When Sr2NiOsO6 (I4/m) is calculated with r²SCAN+U, the largest atomic moment is 1.74 μB, the magnetisation is 0.38 T, the size of the spin polarisation at Fermi level is 100 % and the lead of parallel spins over the best other order is 23 meV per magnetic atom.
When half-Heusler NiSbSc is calculated with r²SCAN, the shear modulus is 74 GPa and the Young's modulus is 183 GPa.
When Br2Cl4Cs2Mn (I4/mmm) is calculated with a test of r²SCAN+U+rVV10's magnetic order (no splitting calculated), the mean altermagnetic splitting in HSE06 is 0.000 eV.
We ran r²SCAN on AlGdLi2S4 (I-42m) and found that its density is 3.59 g/cm³ and its cohesive energy is 4.50 eV/atom.